Relaxed structures from a DFT study of one N2 molecule in amorphous GeSe2

They can include metastable forms, forms that only their symmetry keeps from distorting, and reference structures, such as a clean host or a free molecule. Many lattices were held, and may come from another functional. Learned potentials proposed many of the starting structures, and made any amorphous part.

A cell of the film with one added N2 (34 Ge, 2 N and 68 Se atoms), relaxed in r2SCAN+rVV10:
104
Lattice="14.4029 -0.4137 -0.1666 -0.4284 14.7986 0.2895 -0.1702 0.2859 14.8278" pbc="T T T"
Ge 5.524 6.888 0.27
Se 5.358 4.5 0.533
Se 8.911 5.473 0.517
Se 9.069 12.765 0.752
Se 9.646 1.943 1.001
Se 0.677 12.69 0.968
Se 5.703 11.416 1.112
Ge 6.902 13.433 1.344
Se 12.76 5.053 1.443
Ge 3.403 8.185 1.983
Se 13.483 8.921 2.192
Se 5.677 7.761 2.5
Se 0.709 1.427 2.603
Se 1.868 6.504 2.626
N 9.142 10.106 2.816
Ge 5.084 4.329 2.893
Ge 12.563 6.863 2.961
Se 2.567 10.121 3.003
Se 11.631 -0.27 3.099
Se 7.459 -0.096 3.061
Ge 4.46 11.534 3.123
Se 4.571 1.988 3.196
Se 3.404 13.63 3.249
N 9.975 10.617 3.348
Se 7.172 4.731 3.959
Se 10.448 7.078 4.065
Ge 2.325 2.038 4.155
Ge 3.294 5.458 4.158
Ge 13.832 -0.146 4.295
Se -0.244 12.694 4.349
Se 13.873 6.434 4.913
Se 5.974 11.027 4.883
Ge 10.422 0.007 5.066
Ge 1.881 13.3 5.099
Ge 6.699 13.254 5.219
Se 9.365 2.189 5.273
Se 11.429 3.423 5.256
Ge 6.377 1.776 5.377
Se 1.883 4.022 5.355
Se 4.354 6.841 5.752
Ge 11.943 7.412 5.901
Se 2.3 0.573 6.009
Se 12.069 9.786 6.027
Ge 6.125 5.228 6.053
Se 8.869 12.832 6.061
Se 1.566 9.965 6.694
Se 5.29 14.426 6.707
Se 12.164 0.331 6.823
Se 2.793 11.943 6.864
Se 5.38 3.225 7.071
Se 7.915 6.354 7.131
Ge 11.778 4.126 7.528
Ge 13.886 10.164 7.541
Se 13.981 3.385 7.985
Se 11.498 6.449 8.008
Se 1.665 6.771 8.214
Se 5.08 9.01 8.155
Se -0.187 12.888 8.251
Ge 12.05 13.154 8.649
Se 10.461 11.454 8.705
Ge 10.797 0.974 8.787
Se 8.626 0.081 8.916
Ge 6.733 7.419 8.884
Se 10.268 3.244 9.126
Se 6.66 11.504 9.066
Ge 3.619 7.577 9.359
Se 13.309 9.129 9.596
Ge 8.634 12.62 9.768
Se 2.393 0.26 10.022
Se 5.237 5.949 10.008
Ge 0.56 7.875 10.031
Se 8.563 8.313 10.111
Se 12.35 -0.153 10.209
Se 2.46 4.064 10.275
Ge 0.112 4.369 10.413
Se 5.993 0.077 10.892
Ge 7.322 10.179 10.951
Se 2.508 8.732 11.092
Se 13.697 5.941 11.198
Ge 1.866 2.091 11.464
Se 14.043 2.293 11.881
Se 8.649 11.843 12.016
Ge 3.397 14.562 12.142
Se 9.53 0.58 12.308
Se 5.617 9.41 12.402
Se -0.413 13.495 12.363
Se 7.17 3.467 12.523
Ge 7.212 1.077 12.657
Se 10.985 4.334 12.908
Se 3.332 12.299 12.885
Se 3.128 1.451 13.368
Se 7.014 7.721 13.477
Se 11.345 8.049 13.525
Se 0.448 9.843 13.568
Ge 1.086 12.16 13.634
Ge 8.975 3.746 14.052
Se 3.314 8.231 14.45
Se 11.38 11.331 14.449
Ge 12.967 13.076 14.352
Ge 10.177 0.342 14.571
Ge 11.033 5.988 14.613
Se 12.554 0.407 14.678
Se 6.112 0.711 14.717
Ge 12.841 9.48 14.71

A cell of the film with one added N2 (34 Ge, 2 N and 68 Se atoms), relaxed in r2SCAN+rVV10:
104
Lattice="14.4029 -0.4137 -0.1666 -0.4284 14.7986 0.2895 -0.1702 0.2859 14.8278" pbc="T T T"
Ge 5.549 6.904 0.308
Se 8.935 5.43 0.526
Se 5.384 4.52 0.575
Se 9.064 12.715 0.816
Se 0.716 12.723 0.913
Se 9.654 1.912 0.995
Se 5.649 11.434 1.068
Ge 6.888 13.422 1.331
Se 12.784 5.001 1.438
Ge 3.416 8.209 2
Se 13.615 8.841 2.167
Se 5.686 7.784 2.538
Se 0.692 1.448 2.586
Se 1.887 6.531 2.658
Ge 5.095 4.343 2.932
Ge 12.606 6.829 2.934
Se 7.417 -0.082 3.035
Se 2.541 10.147 2.984
Se 11.626 -0.245 3.081
Ge 4.413 11.58 3.078
Se 4.556 2.005 3.186
Se 3.368 13.677 3.208
Se 7.163 4.736 4.041
Se 10.481 7.197 3.957
Ge 2.309 2.064 4.136
Ge 3.305 5.475 4.186
Ge 13.825 -0.135 4.275
Se -0.242 12.71 4.325
Se 5.915 11.056 4.83
Se 13.837 6.362 4.928
Ge 10.413 0.036 5.045
Ge 1.878 13.327 5.079
Se 11.379 3.477 5.228
Ge 6.679 13.263 5.189
Se 9.342 2.204 5.264
Se 1.853 4.042 5.338
Ge 6.338 1.754 5.392
N 8.529 9.338 5.5
Se 4.362 6.824 5.817
Ge 11.935 7.449 5.852
Se 2.282 0.598 5.99
Se 12.161 9.817 5.952
Se 8.859 12.855 6.019
Ge 6.08 5.159 6.136
N 8.618 9.384 6.609
Se 1.633 9.984 6.72
Se 5.27 14.4 6.702
Se 12.169 0.359 6.787
Se 2.823 11.99 6.844
Se 5.264 3.147 7.074
Se 7.899 6.115 7.314
Ge 11.736 4.169 7.505
Ge 13.934 10.187 7.519
Se 13.947 3.451 7.975
Se 11.426 6.498 7.955
Se 1.697 6.796 8.233
Se 5.164 8.936 8.206
Se -0.148 12.915 8.226
Se 10.508 11.476 8.641
Ge 12.087 13.184 8.615
Ge 10.8 0.987 8.756
Se 8.645 0.057 8.924
Ge 6.755 7.315 9.005
Se 10.236 3.252 9.096
Se 6.716 11.459 9.092
Ge 3.641 7.573 9.418
Se 13.311 9.145 9.555
Ge 8.688 12.596 9.761
Se 2.365 0.288 10.003
Ge 0.573 7.909 10.033
Se 12.379 -0.116 10.169
Se 5.202 5.931 10.159
Se 8.596 8.228 10.201
Se 2.424 4.083 10.261
Ge 0.079 4.401 10.414
Se 5.984 0.08 10.864
Ge 7.394 10.143 10.977
Se 2.512 8.781 11.102
Se 13.689 5.986 11.199
Ge 1.838 2.11 11.456
Se 14.019 2.322 11.886
Se 8.765 11.799 12.001
Ge 3.381 14.576 12.107
Se 9.527 0.525 12.323
Se -0.475 13.429 12.324
Se 5.676 9.433 12.445
Se 7.187 3.448 12.511
Ge 7.214 1.057 12.637
Se 3.315 12.302 12.813
Se 11 4.31 12.899
Se 3.108 1.45 13.35
Se 7.047 7.722 13.519
Se 0.457 9.829 13.549
Se 11.335 8.036 13.566
Ge 1.079 12.151 13.586
Ge 8.992 3.713 14.043
Ge 12.966 13.051 14.342
Se 3.345 8.246 14.469
Ge 10.167 0.287 14.589
Ge 11.055 5.949 14.617
Se 11.398 11.3 14.555
Se 12.546 0.378 14.657
Se 6.113 0.702 14.694
Ge 12.871 9.447 14.72

A cell of the film with one added N2 (34 Ge, 2 N and 68 Se atoms), relaxed in r2SCAN+rVV10:
104
Lattice="14.4029 -0.4137 -0.1666 -0.4284 14.7986 0.2895 -0.1702 0.2859 14.8278" pbc="T T T"
Ge 5.585 6.896 0.321
Se 5.301 4.516 0.533
Se 8.927 5.439 0.637
Se 9.032 12.746 0.89
Se 0.759 12.86 0.878
Se 9.594 1.907 1
Se 5.587 11.424 1.163
Ge 6.834 13.43 1.371
Se 12.728 4.965 1.511
Ge 3.463 8.203 2.032
Se 13.674 8.75 2.264
Se 0.668 1.396 2.618
Se 1.896 6.526 2.61
Se 5.727 7.73 2.566
Ge 5.049 4.306 2.884
Ge 12.572 6.785 3.016
Se 11.659 -0.274 3.067
Se 7.393 -0.059 3.056
Se 2.582 10.079 3.124
Se 4.513 1.972 3.155
Ge 4.435 11.537 3.209
Se 3.392 13.637 3.288
Se 7.144 4.662 3.945
Se 10.468 7.233 4.066
Ge 2.296 2.034 4.15
Ge 3.282 5.452 4.152
Ge 13.824 -0.205 4.289
Se -0.197 12.653 4.378
Se 6.021 11.036 4.898
Ge 10.466 -0.003 5.043
Se 13.794 6.215 4.985
Ge 1.906 13.313 5.153
Ge 6.713 13.274 5.217
Se 9.355 2.142 5.303
Se 11.325 3.502 5.261
Se 1.837 4.027 5.324
Ge 6.329 1.762 5.354
Se 4.35 6.815 5.76
Ge 11.969 7.409 5.937
Se 12.329 9.76 5.942
Se 2.279 0.602 6.029
Ge 6.092 5.169 6.031
Se 8.897 12.82 5.992
Se 12.241 0.377 6.746
Se 5.325 14.421 6.742
Se 1.778 9.965 6.827
Se 2.928 12.003 6.892
Se 5.308 3.186 7.05
Se 7.924 6.22 7.091
Ge 11.707 4.142 7.554
Ge -0.347 10.594 7.727
Se 13.936 3.469 8.017
Se 11.431 6.474 8.035
Se 1.697 6.796 8.241
Se 5.193 8.922 8.219
Se -0.01 12.915 8.247
Se 10.692 11.452 8.407
Ge 12.214 13.206 8.55
Ge 10.798 0.921 8.723
Ge 6.782 7.239 8.887
Se 10.203 3.177 9.117
Se 6.912 11.353 9.219
Se 8.294 14.639 9.3
Ge 3.679 7.522 9.398
Se 13.393 9.179 9.599
Ge 8.961 12.402 9.766
Se 2.164 0.364 10.043
Se 5.232 5.811 9.991
Se 12.417 -0.141 10.134
Ge 0.614 7.904 10.07
Se 8.707 7.976 10.064
Se 2.358 4.134 10.434
Ge 0.01 4.446 10.46
Se 5.678 0.664 10.783
Ge 7.671 9.906 10.955
Se 13.645 6.045 11.222
Se 2.59 8.674 11.151
Ge 1.674 2.148 11.55
Se 9.414 11.29 11.84
Se 13.848 2.379 11.909
Ge 3.241 14.672 12.101
Se 13.75 12.83 12.157
Se 9.361 0.443 12.307
Se 5.839 9.223 12.29
Ge 7.095 1.156 12.635
Se 7.166 3.539 12.572
Se 3.238 12.354 12.7
N 6.309 12.822 12.756
Se 10.953 4.374 12.937
N 6.817 12.036 13.363
Se 2.859 1.391 13.454
Se 7.133 7.587 13.543
Ge 1.041 12.174 13.587
Se 11.334 8.074 13.674
Se 0.496 9.832 13.683
Ge 8.961 3.76 14.099
Ge 12.932 13.059 14.386
Se 3.436 8.342 14.495
Ge 10.075 0.291 14.56
Se 12.464 0.4 14.578
Se 5.993 0.646 14.669
Ge 11.036 5.972 14.687
Ge 12.897 9.448 14.843
Se 11.424 11.314 14.874

A cell of the film with one added N2 (34 Ge, 2 N and 68 Se atoms), relaxed in r2SCAN+rVV10:
104
Lattice="14.4029 -0.4137 -0.1666 -0.4284 14.7986 0.2895 -0.1702 0.2859 14.8278" pbc="T T T"
Ge 5.462 6.925 0.196
Se 8.845 5.486 0.405
Se 5.284 4.539 0.458
Se 9.05 12.734 0.783
Se 0.619 12.682 0.94
Se 9.603 1.952 0.964
Se 5.605 11.452 1.072
N 9.482 8.701 1.283
Ge 6.872 13.427 1.316
Se 12.636 5.118 1.459
N 8.704 9.467 1.496
Ge 3.363 8.238 1.936
Se 13.384 9.004 2.105
Se 5.637 7.786 2.432
Se 0.67 1.477 2.57
Se 1.819 6.562 2.572
Ge 5.033 4.375 2.822
Ge 12.453 6.97 2.926
Se 7.41 -0.066 3.011
Se 2.526 10.148 3.003
Se 11.604 -0.206 3.077
Se 4.523 2.036 3.141
Ge 4.403 11.584 3.101
Se 3.355 13.683 3.218
Se 7.135 4.772 3.868
Ge 2.283 2.099 4.117
Ge 3.252 5.513 4.095
Se 10.37 7.253 4.086
Ge 13.802 -0.081 4.277
Se -0.271 12.755 4.339
Se 13.799 6.506 4.849
Se 5.944 11.072 4.836
Ge 10.386 0.062 5.039
Ge 1.853 13.367 5.083
Se 9.319 2.24 5.242
Se 11.366 3.505 5.222
Ge 6.675 13.295 5.178
Ge 6.346 1.821 5.307
Se 1.845 4.088 5.309
Se 4.333 6.896 5.675
Ge 11.907 7.49 5.896
Se 2.275 0.646 5.98
Ge 6.104 5.279 5.966
Se 12.057 9.861 6.013
Se 8.847 12.872 6.015
Se 1.562 10.036 6.686
Se 5.274 14.481 6.665
Se 12.122 0.386 6.801
Se 2.782 12.021 6.845
Se 5.354 3.283 6.994
Se 7.899 6.399 7.046
Ge 11.739 4.183 7.498
Ge 13.877 10.235 7.521
Se 13.94 3.419 7.936
Se 11.485 6.506 7.999
Se 1.638 6.82 8.145
Se 5.058 9.045 8.089
Se -0.205 12.956 8.24
Ge 12.028 13.212 8.631
Se 10.443 11.507 8.694
Ge 10.759 1.026 8.764
Ge 6.713 7.45 8.804
Se 8.593 0.124 8.895
Se 6.641 11.536 8.993
Se 10.226 3.297 9.093
Ge 3.601 7.605 9.292
Se 13.301 9.18 9.566
Ge 8.599 12.659 9.737
Se 5.219 5.969 9.916
Se 2.384 0.287 9.97
Ge 0.545 7.913 9.977
Se 8.53 8.343 10.051
Se 12.324 -0.09 10.184
Se 2.452 4.088 10.192
Ge 0.107 4.402 10.356
Se 5.975 0.069 10.838
Ge 7.276 10.204 10.882
Se 2.5 8.748 11.039
Se 13.69 5.97 11.143
Ge 1.87 2.127 11.406
Se 14.057 2.336 11.843
Se 8.562 11.873 11.984
Ge 3.381 14.579 12.093
Se 9.514 0.533 12.304
Se 5.556 9.428 12.312
Se -0.407 13.58 12.334
Se 7.166 3.44 12.449
Ge 7.198 1.054 12.607
Se 3.3 12.322 12.847
Se 10.985 4.325 12.883
Se 3.137 1.489 13.307
Se 6.932 7.714 13.366
Se 11.411 8.002 13.362
Se 0.409 9.882 13.495
Ge 1.053 12.193 13.594
Ge 8.954 3.737 13.99
Se 11.34 11.358 14.271
Ge 12.932 13.104 14.302
Se 3.261 8.301 14.402
Ge 10.136 0.319 14.578
Ge 10.982 6.015 14.55
Ge 12.785 9.506 14.607
Se 12.512 0.419 14.662
Se 6.096 0.701 14.665

A cell of the film (34 Ge and 68 Se atoms), relaxed in r2SCAN+rVV10:
102
Lattice="14.4029 -0.4137 -0.1666 -0.4284 14.7986 0.2895 -0.1702 0.2859 14.8278" pbc="T T T"
Se 12.737 0.092 -0.122
Ge 5.508 6.87 0.254
Se 5.342 4.484 0.523
Se 8.915 5.436 0.494
Se 9.098 12.691 0.85
Se 9.66 1.903 1.025
Se 0.678 12.639 0.97
Se 5.702 11.378 1.135
Ge 6.919 13.384 1.374
Se 12.745 5.064 1.467
Ge 3.395 8.175 1.978
Se 13.541 8.929 2.133
Se 5.669 7.736 2.486
Se 0.708 1.447 2.601
Se 1.859 6.499 2.631
Ge 5.079 4.325 2.886
Ge 12.551 6.919 2.93
Se 2.573 10.1 3.03
Se 11.633 -0.255 3.12
Se 7.447 -0.113 3.072
Ge 4.462 11.518 3.146
Se 4.567 1.986 3.193
Se 3.415 13.62 3.248
Se 7.171 4.724 3.949
Se 10.429 7.23 4
Ge 2.325 2.049 4.153
Ge 3.294 5.458 4.156
Ge 13.838 -0.118 4.303
Se -0.243 12.724 4.345
Se 13.836 6.479 4.896
Se 5.984 11.016 4.901
Ge 10.415 0.023 5.081
Ge 1.886 13.312 5.095
Se 11.398 3.465 5.242
Ge 6.708 13.243 5.235
Se 9.348 2.202 5.278
Ge 6.376 1.764 5.377
Se 1.884 4.029 5.362
Se 4.364 6.842 5.743
Ge 11.91 7.473 5.869
Se 2.31 0.582 6.006
Ge 6.128 5.222 6.045
Se 12.038 9.842 6.029
Se 8.883 12.836 6.074
Se 1.527 9.983 6.648
Se 5.298 14.418 6.72
Se 12.158 0.355 6.831
Se 2.789 11.936 6.849
Se 5.38 3.22 7.064
Se 7.923 6.34 7.124
Ge 11.768 4.163 7.513
Ge 13.872 10.199 7.527
Se 13.968 3.407 7.981
Se 11.475 6.49 7.974
Se 5.102 9.006 8.146
Se 1.688 6.774 8.197
Se -0.181 12.916 8.251
Ge 12.063 13.19 8.669
Ge 10.805 1.006 8.799
Se 10.48 11.486 8.754
Ge 6.747 7.41 8.877
Se 8.639 0.101 8.956
Se 10.255 3.276 9.109
Se 6.676 11.506 9.061
Ge 3.638 7.575 9.351
Se 13.324 9.144 9.579
Ge 8.633 12.634 9.798
Se 2.413 0.263 10.032
Se 5.249 5.942 10.001
Ge 0.576 7.885 10.004
Se 8.57 8.31 10.111
Se 12.384 -0.096 10.213
Se 2.466 4.068 10.251
Ge 0.119 4.379 10.41
Se 6.01 0.059 10.896
Ge 7.318 10.171 10.946
Se 2.522 8.734 11.077
Se 13.701 5.959 11.174
Ge 1.892 2.104 11.466
Se 14.077 2.316 11.903
Se 8.613 11.84 12.041
Ge 3.416 14.559 12.151
Se 9.559 0.497 12.364
Se 5.606 9.389 12.384
Se -0.387 13.527 12.371
Se 7.212 3.407 12.525
Ge 7.244 1.021 12.672
Se 11.024 4.289 12.927
Se 3.347 12.297 12.894
Se 3.159 1.462 13.369
Se 6.996 7.693 13.455
Se 11.347 8.02 13.503
Se 0.44 9.841 13.505
Ge 1.095 12.151 13.62
Ge 9.009 3.694 14.059
Se 3.298 8.224 14.445
Se 11.382 11.317 14.389
Ge 12.978 13.058 14.352
Ge 10.191 0.272 14.635
Ge 11.041 5.965 14.608
Se 6.133 0.652 14.724
Ge 12.846 9.471 14.663

A cell of the film with one added N2 (34 Ge, 2 N and 68 Se atoms), relaxed in r2SCAN+rVV10:
104
Lattice="14.4688 0.1733 -0.3084 0.1747 14.6776 0.3222 -0.3135 0.3205 15.156" pbc="T T T"
Ge 10.187 3.665 0.053
Ge 1.505 3.258 0.39
Se 0.774 5.531 0.555
Se 4.152 7.567 0.559
Se 11.584 9.053 0.599
Ge 2.467 9.223 0.617
Se 6.341 12.495 0.556
Se 12.205 4.71 0.819
Ge 14.366 0.93 0.9
Ge 4.787 14.384 0.944
Ge 6.833 2.89 1.218
Se 8.208 9.95 1.554
Se 0.269 13.038 1.597
Se 10.329 13.088 1.566
Se 12.242 1.484 1.865
Se 6.095 5.079 1.919
Se 9.107 2.79 1.963
Se 5.647 1.151 2.253
Se 1.554 1.984 2.402
Ge 10.158 8.728 2.484
Se 1.4 9.518 2.716
Ge 5.635 11.978 2.741
Se 9.403 6.537 2.824
Ge 11.561 5.544 2.936
Se 3.712 13.299 2.88
Se 5.284 9.629 3.065
Ge 9.12 11.707 3.058
Se 13.303 7.127 3.203
Ge 11.611 14.213 3.228
Ge 3.22 9.648 4.216
Ge 6.156 4.603 4.251
Se 7.352 12.599 4.321
Se 10.423 10.155 4.353
Se 9.919 0.247 4.588
Se 13.159 13.027 4.571
Se 11.514 3.957 4.711
Se 7.337 2.611 4.799
Se 3.978 3.998 5.053
Ge 13.291 7.577 5.548
Se 2.611 11.577 5.458
Se 7.053 6.42 5.63
Se 3.448 7.761 5.61
Se 14.302 9.72 5.554
Ge 5.311 2.295 6.021
Se 4.722 14.742 6.221
Ge 11.699 13.838 6.291
Se 11.101 7.615 6.444
Ge 10.603 5.316 6.454
Ge 1.557 8.291 6.949
Se 8.305 5.206 7.148
Se 10.617 11.871 7.153
Se 0.353 6.264 7.301
Se 12.568 0.641 7.42
Ge 3.148 11.359 7.757
Ge 3.291 0.213 7.92
Se 2.164 2.314 7.893
Se 5.527 11.545 7.889
Ge 10.458 1.864 7.958
Se 6.006 2.786 8.225
Se 11.797 4.132 8.226
Se 1.772 13.228 8.317
Se 2.258 9.46 8.902
Se 3.776 5.842 8.984
Se 12.856 9.285 9.028
Ge 3.902 3.464 9.059
Ge 9.84 12.348 9.342
Se 8.15 14.015 9.655
Ge 6.043 12.848 9.814
Se 8.899 10.247 9.887
Se 9.852 6.95 10.222
Se 10.858 1.278 10.338
Se 4.542 14.586 10.353
Ge 11.147 4.991 10.486
Se 11.76 12.94 10.622
Ge 11.967 7.9 10.738
N -0.071 1.743 10.806
Ge 12.89 10.877 10.779
Se 7.761 3.641 10.884
N 0.506 0.805 10.967
Se 13.173 5.928 11.285
Se 3.703 3.165 11.405
Ge 3.751 5.539 11.361
Ge 9.982 3.067 11.524
Se 0.62 11.485 11.517
Se 5.797 11.652 11.852
Ge 8.005 10.867 12.002
Se 2.062 6.911 12.276
Se 11.902 9.517 12.468
Se 5.592 6.394 12.642
Ge 7.156 4.643 12.945
Se 7.993 8.901 13.327
Se 9.365 12.248 13.439
Se 10.46 2.253 13.693
Ge 0.567 11.316 13.866
Se 3.156 0.678 13.997
Se 14.161 2.393 13.986
Se 8.916 5.799 14.044
Se 6.453 2.705 14.067
Se 13.36 13.006 14.418
Se 0.184 9.035 14.533
Se 3.316 4.018 14.592
Ge 2.503 6.263 14.564
Ge 9.344 10.271 14.697
Se 2.743 11.608 14.723

A cell of the film with one added N2 (34 Ge, 2 N and 68 Se atoms), relaxed in r2SCAN+rVV10:
104
Lattice="14.4688 0.1733 -0.3084 0.1747 14.6776 0.3222 -0.3135 0.3205 15.156" pbc="T T T"
Ge 10.174 3.701 0.052
Ge 1.515 3.211 0.369
Se 0.778 5.481 0.571
Se 4.146 7.543 0.583
Se 11.573 9.047 0.593
Ge 2.461 9.197 0.629
Se 6.347 12.474 0.563
Se 12.192 4.745 0.807
Ge 14.376 0.89 0.871
Ge 4.802 14.37 0.948
Ge 6.841 2.878 1.219
Se 8.209 9.951 1.56
Se 0.281 13.004 1.617
Se 10.317 13.105 1.563
Se 12.244 1.478 1.799
Se 6.094 5.068 1.908
Se 9.114 2.814 1.969
Se 5.664 1.134 2.257
Se 1.56 1.937 2.381
Ge 10.161 8.736 2.489
Se 1.398 9.507 2.728
Ge 5.638 11.966 2.749
Se 9.4 6.548 2.84
Ge 11.561 5.561 2.934
Se 3.72 13.291 2.884
Se 5.287 9.616 3.076
Ge 9.121 11.714 3.056
Se 13.295 7.153 3.2
Ge 11.608 14.238 3.212
Ge 6.132 4.601 4.242
Ge 3.223 9.641 4.222
Se 10.44 10.175 4.346
Se 7.353 12.591 4.329
Se 9.925 0.286 4.572
Se 13.169 13.072 4.56
Se 11.533 3.977 4.711
Se 7.294 2.602 4.807
Se 3.937 4.01 5.012
Ge 13.278 7.601 5.546
Se 2.62 11.572 5.464
Se 7.024 6.414 5.622
Se 3.444 7.758 5.622
Se 14.301 9.739 5.562
Ge 5.251 2.309 6.007
Se 4.636 14.766 6.2
Ge 11.71 13.889 6.277
Ge 10.593 5.34 6.437
Se 11.084 7.64 6.436
Ge 1.548 8.296 6.953
Se 8.298 5.201 7.122
Se 10.649 11.92 7.152
Se 0.329 6.279 7.303
Se 12.577 0.695 7.406
Ge 3.16 11.352 7.763
Se 5.54 11.591 7.875
Ge 10.463 1.885 7.993
Se 2.068 2.275 7.961
Se 5.942 2.825 8.205
Se 11.772 4.174 8.223
Ge 3.418 14.885 8.246
Se 1.756 13.194 8.337
N 6.457 7.909 8.845
Se 2.281 9.447 8.906
Se 3.635 5.798 9.001
Se 12.842 9.335 9.027
Ge 3.83 3.432 9.078
Ge 9.867 12.424 9.332
Se 8.162 14.083 9.597
N 6.051 8.418 9.748
Ge 6.066 12.898 9.795
Se 8.939 10.326 9.889
Se 9.825 7.015 10.202
Se 4.538 14.609 10.335
Se 10.982 1.359 10.36
Ge 11.108 5.05 10.476
Se 11.776 13.002 10.631
Ge 11.946 7.952 10.733
Ge 12.883 10.924 10.783
Se 7.754 3.602 10.876
Se 13.135 5.975 11.285
Se 3.695 3.132 11.427
Ge 3.709 5.505 11.38
Ge 9.993 3.107 11.526
Se 0.622 11.495 11.543
Se 5.835 11.746 11.854
Ge 8.026 10.923 12.002
Se 2.039 6.887 12.308
Se 11.897 9.558 12.472
Se 5.568 6.356 12.641
Ge 7.141 4.615 12.932
Se 7.978 8.938 13.3
Se 9.39 12.271 13.465
Se 10.476 2.299 13.694
Ge 0.555 11.284 13.888
Se 3.174 0.656 13.997
Se 8.879 5.811 14.026
Se 6.469 2.675 14.072
Se -0.269 2.159 14.251
Se 0.181 8.999 14.543
Se 13.329 12.934 14.475
Se 3.333 3.997 14.6
Ge 2.503 6.236 14.587
Ge 9.336 10.277 14.697
Se 2.734 11.58 14.735

A cell of the film with one added N2 (34 Ge, 2 N and 68 Se atoms), relaxed in r2SCAN+rVV10:
104
Lattice="14.4688 0.1733 -0.3084 0.1747 14.6776 0.3222 -0.3135 0.3205 15.156" pbc="T T T"
Ge 10.187 3.675 0.071
Ge 1.464 3.302 0.211
Se 0.671 5.561 0.318
Se 4.103 7.582 0.537
Se 11.576 9.052 0.61
Ge 2.443 9.259 0.613
Se 6.341 12.515 0.554
Ge 14.373 0.968 0.821
Se 12.217 4.688 0.84
Ge 4.793 14.409 0.944
Ge 6.822 2.932 1.243
Se 8.193 9.944 1.55
Se 0.302 13.08 1.591
Se 10.312 13.074 1.556
Se 12.275 1.481 1.883
Se 9.097 2.834 1.989
Se 6.047 5.104 1.957
Se 1.554 2.099 2.248
Se 5.645 1.174 2.261
Ge 10.136 8.713 2.482
Se 1.38 9.547 2.716
Ge 5.627 11.995 2.733
Se 9.405 6.513 2.823
Ge 11.572 5.541 2.949
Se 3.712 13.328 2.883
Se 5.257 9.644 3.033
Ge 9.107 11.693 3.058
Se 13.317 7.122 3.198
Ge 11.607 14.201 3.209
Ge 3.209 9.673 4.208
Ge 6.14 4.628 4.289
Se 7.341 12.588 4.324
Se 10.398 10.131 4.354
Se 9.9 0.284 4.539
Se 13.062 12.945 4.589
Se 11.53 3.958 4.728
Se 7.328 2.633 4.808
N 0.906 0.448 5.015
Se 3.976 4.02 5.132
N 0.37 1.359 5.366
Ge 13.309 7.573 5.543
Se 2.616 11.599 5.463
Se 7.056 6.45 5.64
Se 3.453 7.778 5.589
Se 14.312 9.719 5.561
Ge 5.319 2.298 6.05
Se 4.692 14.759 6.242
Ge 11.602 13.819 6.278
Se 11.12 7.612 6.449
Ge 10.603 5.317 6.461
Ge 1.57 8.287 6.947
Se 10.46 11.883 7.128
Se 8.306 5.23 7.155
Se 0.373 6.257 7.29
Se 12.467 0.585 7.446
Ge 3.158 11.361 7.76
Se 5.536 11.561 7.907
Ge 3.29 0.219 7.964
Ge 10.387 1.833 8.024
Se 2.167 2.318 8.015
Se 11.752 4.105 8.238
Se 6.047 2.736 8.252
Se 1.781 13.219 8.352
Se 3.863 5.84 8.939
Se 2.282 9.45 8.899
Se 12.841 9.304 9.02
Ge 3.963 3.464 9.091
Ge 9.792 12.338 9.352
Se 8.127 14.01 9.726
Se 8.864 10.233 9.898
Ge 6.023 12.842 9.854
Se 9.832 6.959 10.216
Se 10.928 1.303 10.385
Se 4.532 14.583 10.398
Ge 11.131 5.003 10.495
Se 11.724 12.933 10.602
Ge 11.947 7.915 10.723
Ge 12.87 10.886 10.778
Se 7.774 3.626 10.908
Ge 3.815 5.599 11.321
Se 13.164 5.95 11.263
Se 3.757 3.229 11.439
Se 0.588 11.532 11.515
Ge 9.998 3.075 11.559
Se 5.768 11.62 11.874
Ge 7.98 10.853 12.016
Se 2.114 6.997 12.17
Se 11.886 9.518 12.465
Se 5.646 6.454 12.612
Ge 7.178 4.68 12.949
Se 7.992 8.889 13.343
Se 9.346 12.245 13.437
Se 10.434 2.245 13.729
Se 14.147 2.357 13.856
Ge 0.547 11.346 13.864
Se 3.178 0.699 13.985
Se 8.957 5.815 14.041
Se 6.44 2.763 14.09
Se 3.314 4.111 14.54
Ge 2.461 6.335 14.464
Se 0.171 9.064 14.518
Se 13.326 12.991 14.47
Ge 9.341 10.271 14.701
Se 2.723 11.645 14.723
